First-principles data

BiAlF$_6$ (R$\bar{3}$) was studied in HSE06, where its average volume per atom equals 15.6 Å3/atom.

Within LDA, AuSnSb$_2$ (Cmmm) is found to have a compression modulus of 77 GPa.

Within PBEsol, Cu2CdGeTe4 (I-42m) (at 0.5 GPa) (remark: without LO-TO splitting) is found to have a highest Γ-point phonon frequency of 223 cm^-1.

Within GW (G₀W₀@HSE06), BeZn2Te3 (P3m1) is found to have a theoretical E$_g$ (direct) of 3.223 eV.

L12 Ni$_3$Co ((001) in-plane biaxial strain of +2.4%, no out-of-plane cell relaxation) was studied in MEAM (force field), where its min. optical phonon freq. at Γ (imag. as negative) equals 198.2 cm^-1.

Within PBEsol, Ge$_2$HfO$_4$ (P4$_2$/mbc) is found to have a min. optical phonon freq. at Γ (imag. as negative) of 56.54 cm^-1, a one-third of the trace of the high-frequency dielectric tensor of 4.986, a direction-averaged n(0) of 2.233 and a refractive index difference n$_e$ − n$_o$ of 0.092.

Within PBEsol+D3(BJ)-ATM, AlGaTe5 (I-4) is found to have an average electron effective mass of 0.18 m_e.

TiSi$_2$C$_3$ (P6$_3$mc) was studied in ωB97X, where its theoretical E$_{gap}$ equals 6.33 eV.

gamma-GaSe (+1.6% strain applied along the [11$\bar{2}$0] axis) was studied in rVV10 (remark: without LO-TO splitting), where its highest Γ-point phonon frequency equals 284 cm^-1. In experiments on unstrained GaSe (γ, R3m), the highest zone-centre phonon is 307.4 cm⁻¹ (single crystal, 298 K, A1 mode, Raman scattering).

Within PET-OMAD-S (machine-learned potential), CsNaCdSnS$_4$ (I$\bar{4}$) is found to have a ΔH$_f$ of -0.83 eV/atom.

Al2O3 (R-3) was studied in LAK, where its theoretical E$_{gap}$ equals 7.06 eV. When Al2O3 (phase not stated) is measured, the band gap is 8.7 eV (approximate value).

half-Heusler LuNiSb (F$\bar{4}$3m) was studied in HSE06, where its theoretical E$_{gap}$ equals 0.38 eV.

Within r²SCAN, AgAl (I4$_1$/amd) (remark: doubtful) is found to have a Fermi velocity averaged over the Fermi surface of 9.306 10⁵ m/s.

Within PBEsol, Y$_3$Sc$_2$Al$_2$N$_7$ (I4/mmm) is found to have a ΔH$_f$ of -1.53 eV/atom.

Within r²SCAN, CaGa$_2$P$_2$O$_7$ (R32) is found to have a static ε$_r$ of 9.7.

Within r2SCAN+D3(BJ), Ag$_4$SSe (P4mm) is found to have a ΔH$_f$ of -0.09 eV/atom.

NbMo$_6$ (R$\bar{3}$m) was studied in PBEsol, where its min. optical phonon freq. at Γ (imag. as negative) equals 177.5 cm^-1.

SbTaO$_4$ (Cmc2$_1$) was studied in r²SCAN, where its ΔH$_f$ equals -2.36 eV/atom.

Within PBEsol, Ta8Si3Ge (P422) is found to have a compression modulus of 224 GPa.

KPtF6 (R-3) was studied in r2SCAN+D3(BJ)+SOC, where its average volume per atom equals 14.1 Å3/atom.

Within r²SCAN, YZrCu$_2$Al$_2$ (P$\bar{6}$m2) is found to have an average volume per atom of 18.4 Å3/atom.

Ta$_2$Nb$_3$VN$_6$ (P$\bar{6}$m2) was studied in LDA, where its electronic density of states near the Fermi level (within about 0.4 eV) equals 0.284 states/eV per atom.

K$_2$RbNbO$_4$ (I$\bar{4}$) was studied in PBEsol, where its elastic stiffness c33 equals 47.72 GPa, its elastic stiffness c44 equals 12.09 GPa, its isotropic Poisson ratio (VRH) equals 0.361, its polycrystalline longitudinal elastic wave velocity v$_l$ equals 3.950 km s⁻¹, its aggregate shear-wave velocity V$_S$ equals 1.844 km s⁻¹ and its θ$_D$ from elastic constants equals 220.0 K.

Pt$_{10}$PbGe (P$\bar{1}$) was studied in r2SCAN+rVV10, where its electronic density of states near the Fermi level (within about 0.4 eV) equals 0.726 states/eV per atom.